DFT results

When vacancy-compensated monoclinic P21/c ZrO₂ (6.25 cation% Al, 1.56% of O sites vacant) with the dopants in successively filled adjacent cation layers perpendicular to [010] of the polar phase (stress-free, Zr30Al2O63 cell) is calculated with HSE06, the average low-frequency dielectric constant at constant strain is 18.9, the ε_min^S (static, smallest principal value) is 16.5, the ε_2^S (static, ε_1^S ≤ ε_2^S ≤ ε_3^S, principal values) is 19.4 and the greatest principal value of the static relative permittivity tensor at zero strain change is 20.9.
We ran HSE06 on r2SCAN geometries on a Ga atom (bonded to 5 O; 3.57 Å from the defect) at interstitial H (charge -1; as a hydroxyl; nearest metals Ga at 2.5 Å, In at 2.6 Å, Ga at 2.7 Å, Ga at 3.0 Å and Ga at 3.1 Å) in amorphous indium-gallium oxide (1:5 In:Ga) (remark: such values missed their lab check; a learned potential made the glass; metals trap two of the electrons, and in HSE06 such forms are almost never as stable as charge +1) and found that its nuclear quadrupole coupling constant C_Q of ⁷¹Ga is -18.4 MHz.
When gaseous GeH2Ph⁺ (cation of: dihydrido(phenyl)germanium) is calculated with ωB97M-V//ωB97X-D3(BJ), the spin multiplicity of the ground state is 1.
When AuPb2 (I4/mcm) (r2SCAN structure) is calculated with HSE06 + Boltzmann transport with a constant relaxation time (remark: the same calculation in r2SCAN missed its lab check on Hall coefficients for a constant mean free path), the ordinary R_H at 295 K (H ∥ a, low-field limit, negative if electron-like) is -1.35 ×10⁻¹⁰ m³/C, the normal Hall coefficient at 295 K in a weak magnetic field parallel to c (negative for n-type conduction) is 1.40 ×10⁻¹⁰ m³/C and the 295 K ordinary Hall coeff. (low field, avg. over directions, − for electrons, + for holes) is -0.433 ×10⁻¹⁰ m³/C.
We ran ωB97M-V//PBE0-D3(BJ) on gaseous NbI2 and found that its ground-state spin multiplicity is 4.
We ran LDA on O-deficient, Lu-doped monoclinic ZrO₂ (P21/c), 6.25% of cation sites holding Lu and 1.56% of O sites empty for charge neutrality (clamped to the polar phase's (001) plane at 0% biaxial strain, in its own lowest orientation, one quasi-random Zr30Lu2O63 cell) (remark: not checked against measurements) and found that its pseudocubic short-axis length is 5.026 angstrom, its intermediate-length cell edge in the pseudocubic setting is 5.215 angstrom and its largest of the three pseudocubic cell lengths is 5.251 angstrom.
When RuCp2 adsorbed on bare monoclinic HfO2(001) (coverage 0.95 per nm², intact) is calculated with RPA+rSE@PBEsol//r2SCAN+rVV10 (remark: not checked against measurements; the surface is metastable, as it has a lower form; a bond of the surface opens), the adsorption energy, negative when adsorption is favourable is -1.25 eV.
We ran RPBE + transition-state theory with r2SCAN vibrations on the point defect Niᵢ in dinickel silicide (Pnma) (remark: the same calculation in r2SCAN missed its lab check on diffusion in compounds) and found that its log₁₀ of the defect's own diffusivity parallel to b (cm²/s, not multiplied by defect concentration) at 300 °C is -4.8.
We ran r²SCAN on BaGa₄ (I4/mmm) (r2SCAN structure) and found that its Sharvin conductance per unit area through the (001) plane is 0.258 ×10¹⁵ S/m², its Sharvin conductance per unit area through the (100) plane is 0.428 ×10¹⁵ S/m², its Sharvin conductance per unit area through the (110) plane is 0.378 ×10¹⁵ S/m², its Sharvin conductance per unit area through the (101) plane is 0.411 ×10¹⁵ S/m² and its Sharvin conductance per unit area through the (111) plane is 0.373 ×10¹⁵ S/m².
We ran HSE06 on the point defect Auᵢ in cubic yttrium oxide (Ia3̄) (with the pure elements as reservoirs) (remark: a lower state may be missing; the guest may have taken a host atom's site; not checked against measurements) and found that its energy of formation for net charge -1 with the electron chemical potential at the VBM is 8.82 eV.
When the deposition of WSi₂(s) from W(CH₃)₆(g) and 2 SiH₄(g), releasing 4 H₂(g) and 6 CH₃(g) is calculated with optB88-vdW//rev-vdW-DF2 (remark: this method missed its lab check, putting depositions too far uphill), the ΔE_elec of reaction is 6.54 eV, the Gibbs free energy of reaction at 200 °C and 1 bar partial pressure of each gas is 1.23 eV, the Gibbs free energy of reaction at 300 °C and 1 bar partial pressure of each gas is 0.27 eV and the Gibbs free energy of reaction at 400 °C and 1 bar partial pressure of each gas is -0.69 eV.
When an In atom (bonded to 6 O; 3.57 Å from the defect) at interstitial H (charge +1; as a hydroxyl; nearest metals In at 2.6 Å, Zn at 2.6 Å, In at 2.7 Å, In at 2.8 Å and Ga at 3.2 Å) in amorphous 4:1:1 indium-gallium-zinc oxide is calculated with r²SCAN (remark: not checked against measurements; a learned potential made the glass; without the cell's charged background, about 0.2 eV higher per unit of positive charge; with the core hole its sign may differ), the initial-state indium 1s core-electron binding energy minus its mean value in the film without defects is -0.41 eV and the In 1s binding energy shift in the initial-state approximation, relative to the same atom without the defect is 0.01 eV.
We ran HSE06 on r2SCAN geometries on an In atom (bonded to 6 O at 2.08 to 2.54 Å) in amorphous In-Ga-Zn oxide (In:Ga:Zn = 3:1:1) (defect-free, quenched sample 3) (remark: such values missed their lab check, which had only other elements; a learned potential made the glass) and found that its ¹¹⁵In quadrupole coupling C_Q (eQV_zz/h) is -211 MHz.
When non-polar orthorhombic (Pbcn) Hf0.5Zr0.5O2 with Al on 3.12% of the cation sites and F on 1.56% of the anion sites (stress-free, one quasi-random Zr16Hf15AlO63F cell) is calculated with PBEsol (remark: not checked against measurements), the pseudocubic short-axis length is 4.936 angstrom, the intermediate-length cell edge in the pseudocubic setting is 5.184 angstrom and the largest of the three pseudocubic cell lengths is 5.678 angstrom.
When gas-phase ligand exchange between AlF₃ and Si₂H₆ to form AlHF₂ and SiH₃SiH₂F is calculated with PBE0-D3(BJ)//ωB97X-D3(BJ) (remark: not checked against measurements; the saddle lies below the separated products), the 298 K activation enthalpy for the singlet channel measured from the separated-reactant asymptote is 25.7 kJ mol⁻¹.
We ran r2SCAN+rVV10 on a top Al atom (originally bonded to 3 F and 3 O) carrying 3 Cl (the surface has 3 F fewer) on fluorinated α-Al₂O₃(0001) with 10.2×10¹⁴ F/cm² (in a rebuilt form of the surface, 1.37 nm² cell) (remark: a state may be metastable; the starting site has a lower form; the surface has many rebuilt forms, and lower ones may exist) and found that its Bader charge q of the aluminum atom is 2.54 e, its total ligand charge from Bader analysis is -2.44 e, its outward movement of the Al atom is -0.03 angstrom, its minimum bond length of the Al atom to the surface is 1.83 angstrom and its no. of Al-surface bonds left is 3.
We ran PBEsol on wurtzite Al0.83Sc0.17N with Ga on 16.7% of the cation sites (stress-free, one quasi-random Al32Sc8Ga8N48 cell) and found that its static relative permittivity ε_r normal to c at constant strain is 9.47 and its ε_zz (static, z ∥ c) at constant strain is 11.71.
When the (N_O–V_La) defect complex in rhombohedral lanthanum aluminate (charge +2, C1 symmetry, local vibrational mode: the highest of 3 found about its light atoms) is calculated with r²SCAN (remark: the structure may be metastable in r2SCAN; further local modes may be missing), the fractional contribution of the defect's nitrogen atom to the kinetic energy of the mode is 0.56, the fraction of the mode's kinetic energy on one O atom 1.28 Å from the defect N atom is 0.25, the fraction of the mode's kinetic energy on one O atom 1.29 Å from the defect N atom is 0.18 and the vibration angle of the defect's N atom with respect to the c-axis is 77 deg.
When the reaction O-H* + Hf(MeCp)2Me(OMe) → O-Hf(MeCp)2Me* + MeOH (Hf(MeCp)2Me(OMe) = methoxo(methyl)bis(methylcyclopentadienyl)hafnium) at a full inhibitor layer of bis(dimethylamino)dimethylsilane (bound by SiMe2(NMe2)2 + H* → SiC4H12N* + C2H7N; 2.1 per nm²) on amorphous SiO₂ surface with an OH density of 4.1 nm⁻² (1.45 nm² cell, gas at 10 Pa) is calculated with transition-state theory on rev-vdW-DF2//r2SCAN+rVV10 (remark: not checked against measurements; one patch of a glass that a learned potential made; the slab has a lower form; with estimated vibrations), the log10[k(250 °C)/s⁻¹] for the adsorbed precursor state reacting is -7.3.
We ran r²SCAN on near-interfacial V_O defect containing 2 added F atoms, a-SiO₂ on a-InGaZnO₄ (6.4 Å into the amorphous InGaZnO4 from interface 1) (remark: one site in one model; a nearby site is lower; a lower state of another sort isn't counted; a lower structure may be missing; not checked against measurements) and found that its binding energy relative to 2 separated F interstitials 5.1 Å deep in amorphous InGaZnO₄ (positive for binding), with the Fermi level at the a-InGaZnO₄ VBM is 0.53 eV, its binding energy (positive if bound) relative to 2 separate atoms of interstitial F 5.1 Å into the amorphous InGaZnO₄, Fermi level at mid-gap of amorphous InGaZnO₄ is 2.59 eV and its E_b (positive = bound) vs. 2 isolated interstitial F atoms 5.1 Å into a-InGaZnO₄, E_F at the CBM of a-InGaZnO₄ is 2.59 eV.
We ran r²SCAN on an O atom (bonded to 1 In and 2 Ga at 1.84 to 2.07 Å) in amorphous indium-gallium oxide (2:1 In:Ga) (defect-free, quenched sample 1) (remark: such values missed their lab check; a learned potential made the glass) and found that its ¹⁷O C_Q is 5.26 MHz and its η (EFG) is 0.31.
When the aqueous cleavage of the Ge-H bond of GeH(GeH3)2-H (a cluster model of germanium) by HF (no further explicit waters, etchant at 1 mol/L, direct path with no adduct) is calculated with ωB97M-V/C-PCM//B3LYP-D4 (remark: this method missed its lab check; the change with temperature is unreliable; ωB97M-V's barriers for Ge and SiGe are far above those from measured etch rates), the base-10 logarithm of the per-bond Eyring rate in s⁻¹ at 80 °C and an etchant concentration of 1 mol L⁻¹ is -15.1.
When Si–Si bond scission by HF₂⁻ in water for the silicon model cluster SiH(SiH₃)(OH)–SiH₃ (3 further explicit waters, etchant at 1 mol/L, associative path) is calculated with PBE0-D3(BJ)/SMD//B3LYP-D4 (remark: this method missed its lab check), the largest free energy barrier at 25 °C measured from the reactants or any preceding minimum is 65.1 kJ mol⁻¹ and the base-10 logarithm of the per-bond Eyring rate in s⁻¹ at 25 °C and an etchant concentration of 1 mol L⁻¹ is 1.4.
When an isolated Cu adatom on Ru(0001) whose top layer contains Ag at a fraction of 1/4 is calculated with r2SCAN+rVV10 (remark: not checked against measurements; the slab's magnetism may be an artefact; the added element's arrangement is assumed), the E_a for hopping along the fast-diffusion direction is 0.457 eV.